Calculated properties

When substitutional S (S_{Si}) in Si-I is calculated with DD-RSH-CAM (remark: unreliable, as a larger cell changes the relaxation energy greatly), the relaxation energy (electron capture at charge +2) is 0.08 eV. We ran DFT (r2SCAN) on a substitutional Pb impurity at the Si site (Pb_{Si}) in zircon-type HfSiO4 (remark: this charge state isn't settled) and found that its local moment on the Pb atom (charge +3, in its PAW sphere) is 0.00 μB and its local moment on the Pb atom (charge -1, in its PAW sphere) is 0.25 μB. When the elementary step CH3CH(CH3)OH* → CH3C(CH3)OH* + H* on F-covered Rh(111) with 9.9 preadsorbed F atoms per nm² (simulation cell of 1.01 nm² in the surface plane) is calculated with harmonic transition-state theory on r²SCAN+rVV10//rev-vdW-DF2 (remark: the same calculation in rev-vdW-DF2 missed its lab check on clean surfaces' barriers; the barrier may be too high, as the path starts above the reactants' lowest state; only an estimate, as no saddle converged; the slab's lower magnetic state isn't used; may be too fast, as any rise to the separated fragments isn't counted), the log10 of the forward rate constant in s⁻¹ (200 °C) is 2.3, the log10 of the forward rate constant in s⁻¹ (300 °C) is 4.2 and the log10 of the forward rate constant in s⁻¹ (400 °C) is 5.5. When vacancy-trapped boron in V [Im-3m, #229] (B coordinated by 14 V, vacancy formation energy included, relative to α-rhombohedral boron) is calculated with PBEsol on rescaled r²SCAN geometries (remark: not checked against measurements; run without spin, though r2SCAN would give the crystal moments), the solution energy (without zero-point energy) is 0.26 eV. We ran HSE06-D3(BJ)//r²SCAN+rVV10 on the etch step (*O)SiF3 + CF3(g) → *O• + SiF3(CF3)(g) (CF3• breaking the last Si-O back bond, from the Si side; once the site has reacted with 2 HF) on amorphous SiO2 with 4.1 F per nm² (at a site where one Si atom starts bonded to F at 1.56, F at 1.57, F at 1.57, O at 1.60 Å, 1.45 nm² cell) (remark: this method missed its lab check on barriers; a lower path may exist; one patch of a glass that a learned potential made; one site of one small amorphous model; other bonds change too; semilocal DFT tends to lower or remove radicals' barriers; the surface is metastable, as it has a lower form) and found that its reverse barrier (from the adsorbed products) is 0.73 eV and its overall barrier (largest rise from any state to a later one, desorption included) is 3.38 eV. We ran r²SCAN+rVV10 on the etch step *WO + *F → WOF(g) (the W is an adatom, and takes F from the terrace) on W(110) with a terrace F coverage of 0.9 nm⁻² (lateral cell area of 1.13 nm²) (remark: the saddle may be that of another motion) and found that its W-F distance at the transition state (a bond that the reaction forms) is 3.13 Å and its lower bound on the transition state's imaginary frequency is 174 cm-1. When the Ca–P complex (Ca_{Ga}–P_{N}) in wurtzite GaN (overall spin moment 1 μB when the defect charge is +2, 0 μB when it is +1, metastable arrangement when it is +1) is calculated with hybrid DFT (HSE06) (remark: it has rearranged away from the named sites; one charge is never the lowest (negative U); such barriers missed their lab check, and real ones can be far lower), the classical capture barrier from the configuration-coordinate curves (electron capture at charge +2) is 1.06 eV, the Marcus capture barrier (electron capture at charge +2) is 1.04 eV and the Marcus capture barrier (hole capture at charge +1) is 0.00 eV. We ran RPBE on Al diffusion along the coincidence interface between Cu (111) and Mo (110) (10:8 lattice match, 5.3° rotation, strains of 0.3% and -1.7% in Mo) (remark: the same calculation in r2SCAN missed its lab check; an idealized interface) and found that its migration barrier of the pair of substitutional Al and a vacancy on Cu sites (along [-101]) is 0.74 eV and its migration barrier of the pair of substitutional Al and a vacancy on Cu sites (along [1-21]) is 0.67 eV. When a Zn atom (neighbours O at 1.96, 2.00 and 2.09 Å; nearest metal Zn at 2.75 Å; 2.11 Å from the defect) with the most spin in its sphere at an O vacancy holding one H (charge 0; as H on metal; the missing O was bonded to 4 Zn; nearest metals Zn at 2.0 Å, Zn at 2.0 Å, Zn at 2.1 Å, Zn at 2.3 Å and Zn at 3.5 Å) in amorphous Ga-Zn oxide (Ga:Zn = 1:5) is calculated with HSE06 on r²SCAN geometries (remark: a learned potential made the glass; it may ionize in a larger cell; this form is never the stable one in HSE06), the net s spin on the atom (in its PAW sphere) is 0.081 electrons, the net p spin on the atom (in its PAW sphere) is 0.056 electrons and the net d spin on the atom (in its PAW sphere) is 0.008 electrons. We ran r²SCAN+rVV10 on the reaction NH2(g) + H* → NH3(g) (abstraction by a radical) at a surface C atom on H-covered diamond(111) (0.88 nm² cell) and found that its Bader charge of the reacting C atom at the transition state is -0.10 e, its Bader charge of the reacting H atom at the transition state is 0.21 e and its Bader charge of the reacting N atom at the transition state is -0.89 e. We ran PBEsol on r²SCAN+rVV10 geometries on the ZrB2/o-Hf0.5Zr0.5O2/ZrB2 stack in short circuit ((001)-oriented Pca2_1 film, Zr-terminated (0001) electrodes) (8 cation planes thick, ordered alloy, AlB2-type ZrB2 strained to fit the film, abrupt single-domain model, polarization counted from cubic fluorite, polarized from bottom to top, with one O moved from the film's outermost layer into the electrode at the top interface, one per 79 Å², neutral cell) (remark: the same calculation in r2SCAN+rVV10 missed its lab check; the moved atom left the layer that it was put in; the film became distorted at an interface) and found that its energy to move that O into the electrode is 0.10 eV. We ran PW6B95-D3(BJ)//ωB97X-D3(BJ) on the homogeneous gas-phase protolytic reaction between InHCl2 and H2 producing InH2Cl and HCl (remark: the same calculation in ωB97M-V missed its lab check on activation energies) and found that its activation enthalpy at 298 K (from separated reactants, singlet path) is 124.9 kJ/mol. We ran hybrid DFT (HSE06) on interstitial H near the Si(001)/Si3N4 interface (distance to interface 1 = 0.4 Å, in a-Si3N4, CN(N) = 1 at q = +1, CN(Si) = 1 at q = -1) (remark: one site in one model; one charge is only metastable; its rebonding leaves an atom further out short of a bond; its depth differs with its charge; this method missed its lab check) and found that its transition level above valence band of Si (+1/0) is 1.73 eV, its transition level below conduction band of Si (+1/0) is -0.60 eV, its transition level above valence band of amorphous Si3N4 (+1/0) is 3.23 eV and its transition level below conduction band of amorphous Si3N4 (+1/0) is 1.22 eV. When an O atom (neighbours Ga at 1.83 Å (which has 4 O), Ga at 1.89 Å (4 O), Zn at 2.18 Å (5 O), In at 2.50 Å (6 O); 3.86 Å from the defect) at an O vacancy (charge +2; the missing O was bonded to 3 Ga; nearest metals Ga at 1.9 Å, Ga at 2.1 Å, Ga at 2.4 Å, Ga at 3.3 Å and Ga at 3.3 Å) in amorphous phase of In-Ga-Zn-O with 1:3:2 cation stoichiometry is calculated with DFT (r2SCAN) (remark: such values missed their lab check; a learned potential made the glass; includes a lasting rearrangement of the glass), the quadrupole coupling C_Q of ¹⁷O is 2.98 MHz and the field-gradient asymmetry η is 0.39. When the Ti–O complex (Ti_{Hf}–O_{i}) in monoclinic HfO2 (charge +1, spin 1/2, about C1 symmetry, nucleus: Hf with 8 O at 2.08 to 2.35 Å, 2.17 Å from the atom with the most spin) is calculated with r²SCAN on HSE06 geometries, the net spin on the atom (in its Voronoi cell) is -0.012 electrons. When Ge on Ga's site next to Mg on Ga's site in β-Ga2O3 [C2/m] (charge +1, spin 1/2, on the Ga site with 4 O at a mean 1.84 Å and the Ga site with 6 O at a mean 2.00 Å, about C1 symmetry, nucleus: Ga with 4 O at 1.82 to 1.90 Å, 1.9 Å from the atom with the most spin, the higher in isotropic coupling's size of 2 such) is calculated with PBEsol on HSE06 geometries (remark: the isotropic part lacks core polarization), the isotropic ⁶⁹Ga hyperfine coupling a is -46.9 MHz and the axial ⁶⁹Ga hyperfine coupling b (A∥ = a + 2b) is -1.13 MHz.